According to PBE+D3(BJ), ZrMoSe2Te2 (space group Cm) has a volume of 23.9 Å³/atom.

At the PET-OMat-S (machine-learned potential) level, wurtzite cadmium selenide (space group P6$_3$mc) shows an energy of formation of -0.62 eV/atom. Experiment gives CdSe (P63mc) a formation enthalpy of -144.8 kJ/mol, or -0.7504 eV/atom (hexagonal, 298 K).